Calculated properties

r2SCAN predicts that B substituting for Si at the Σ3 (111)[1-10] symmetric tilt grain boundary in diamond-cubic Si (charge state -1, single solute atom in a 1.16 nm² boundary cell) (remark: not checked against measurements; no finite-size charge correction) has a segregation energy from a substitutional site in bulk Si (negative if bound) (most stable site) of 0.02 eV.